Computed values

We ran PBE0-D3(BJ)//ωB97X-D3(BJ) on gaseous Ru(C2H4) (name: (ethylene)ruthenium) (remark: the singlet is spin-contaminated, so the true gap is probably about twice this) and found that its singlet–triplet electronic energy gap (E$_S$ − E$_T$) is 0.34 eV. We ran B2GP-PLYP-D3(BJ)//ωB97X-D3(BJ) on gaseous MnO2Cl (name: chlorodioxomanganese) (remark: the singlet is spin-contaminated, so the true gap is probably about twice this; a ground state's spin is unsure; spin-contaminated) and found that its singlet–triplet electronic energy gap (E$_S$ − E$_T$) is -0.93 eV. When gaseous GeH⁻ (triplet, anion of: germylidyne radical) is calculated with ωB97M-V//ωB97X-D3(BJ) (remark: the singlet is spin-contaminated, so the true gap is probably about twice this), the singlet–triplet electronic energy gap (E$_S$ − E$_T$) is 0.21 eV. We ran r²SCAN-D4//ωB97X-D3(BJ) on gaseous TaCl3Br⁻ (triplet, anion of: bromotrichlorotantalum) (remark: the singlet is spin-contaminated, so the true gap may differ much; a ground state's spin is unsure) and found that its singlet–triplet electronic energy gap (E$_S$ − E$_T$) is 0.13 eV. When gaseous SiBr⁻ (triplet, anion of: bromosilylidyne radical) is calculated with ωB97M-V//ωB97X-D3(BJ) (remark: the singlet is spin-contaminated, so the true gap is probably about twice this), the singlet–triplet electronic energy gap (E$_S$ − E$_T$) is 0.29 eV. We ran B2GP-PLYP-D3(BJ)//ωB97X-D3(BJ) on gaseous ZrH⁺ (triplet, cation of: zirconium monohydride) (remark: the singlet is spin-contaminated, so the true gap is probably about twice this) and found that its singlet–triplet electronic energy gap (E$_S$ − E$_T$) is 0.16 eV. When gaseous SbBr2⁻ (triplet, anion of: antimony dibromide) is calculated with ωB97M-V//ωB97X-D3(BJ) (remark: a ground state's spin is unsure), the singlet–triplet electronic energy gap (E$_S$ − E$_T$) is -0.03 eV. We ran ωB97M-V//ωB97X-D3(BJ) on gaseous TaHCl2 (name: dichlorohydridotantalum) (remark: the singlet is spin-contaminated, so the true gap is probably about twice this) and found that its singlet–triplet electronic energy gap (E$_S$ − E$_T$) is 0.19 eV. We ran PBE0-D3(BJ)//ωB97X-D3(BJ) on gaseous Ti(NEt2)⁻ (triplet, anion of: (diethylamido)titanium) (remark: the singlet is spin-contaminated, so the true gap is probably about twice this) and found that its singlet–triplet electronic energy gap (E$_S$ − E$_T$) is 0.46 eV. When gaseous C5Me5⁺ (triplet, cation of: pentamethylcyclopentadienyl radical) is calculated with ωB97M-V//ωB97X-D3(BJ) (remark: the singlet is spin-contaminated, so the true gap is probably about twice this), the singlet–triplet electronic energy gap (E$_S$ − E$_T$) is 0.10 eV. We ran ωB97M-V//ωB97X-D3(BJ) on gaseous TiCl(NH2) (name: amidochlorotitanium) (remark: the singlet is spin-contaminated, so the true gap is probably about twice this) and found that its singlet–triplet electronic energy gap (E$_S$ − E$_T$) is 0.34 eV. When gaseous Nb(NtBu)F (name: (tert-butylimido)fluoroniobium) is calculated with PBE0-D3(BJ)//ωB97X-D3(BJ) (remark: the singlet is spin-contaminated, so the true gap is probably about twice this), the singlet–triplet electronic energy gap (E$_S$ − E$_T$) is 0.23 eV. When gaseous MoOBr2 (name: dibromooxomolybdenum) is calculated with PBE0-D3(BJ)//ωB97X-D3(BJ) (remark: the singlet is spin-contaminated, so the true gap is probably about twice this), the singlet–triplet electronic energy gap (E$_S$ − E$_T$) is 0.28 eV. When gaseous MoCl4(NEtMe)⁻ (triplet, anion of: tetrachloro(ethylmethylamido)molybdenum) is calculated with ωB97M-V//ωB97X-D3(BJ) (remark: the singlet is spin-contaminated, so the true gap is probably about twice this), the singlet–triplet electronic energy gap (E$_S$ − E$_T$) is 0.35 eV. When gaseous Nb(NtBu)H2⁻ (triplet, anion of: (tert-butylimido)dihydridoniobium) is calculated with r²SCAN-D4//ωB97X-D3(BJ) (remark: the singlet is spin-contaminated, so the true gap is probably about twice this), the singlet–triplet electronic energy gap (E$_S$ − E$_T$) is 0.12 eV. When gaseous Ni(EtCp)2 (name: bis(ethylcyclopentadienyl)nickel) is calculated with B2GP-PLYP-D3(BJ)//ωB97X-D3(BJ) (remark: the singlet is spin-contaminated, so the true gap is probably about twice this), the singlet–triplet electronic energy gap (E$_S$ − E$_T$) is 0.40 eV.